Simulation summary

crystal; space group; system; method; result
AgIn2SbTe2; Cmc21; holes; HSE06+SOC; "Seebeck coefficient at 900 K (doping 1e+18 per cm³) -118 μV/K; Seebeck coefficient at 900 K (doping 1e+19 per cm³) 246 μV/K; Seebeck coefficient at 900 K (doping 1e+20 per cm³) 217 μV/K; Seebeck coefficient at 900 K (doping 1e+21 per cm³) 74 μV/K"
LaAl3(BO3)4; R32; free holes; r2SCAN+SOC; "Seebeck coefficient at 900 K (doping 1e+18 per cm³) 763 μV/K; Seebeck coefficient at 900 K (doping 1e+19 per cm³) 565 μV/K; Seebeck coefficient at 900 K (doping 1e+20 per cm³) 367 μV/K; Seebeck coefficient at 900 K (doping 1e+21 per cm³) 177 μV/K"
Zn2TeSe; I-42d; CB electrons; r2SCAN+SOC; "Seebeck coefficient at 900 K (doping 1e+18 per cm³) -372 μV/K; Seebeck coefficient at 900 K (doping 1e+19 per cm³) -188 μV/K; Seebeck coefficient at 900 K (doping 1e+20 per cm³) -81 μV/K"
TiNb3O6; R-3; CB electrons; HSE06+SOC; "Seebeck coefficient at 900 K (doping 1e+18 per cm³) -662 μV/K; Seebeck coefficient at 900 K (doping 1e+19 per cm³) -571 μV/K; Seebeck coefficient at 900 K (doping 1e+20 per cm³) -374 μV/K; Seebeck coefficient at 900 K (doping 1e+21 per cm³) -170 μV/K"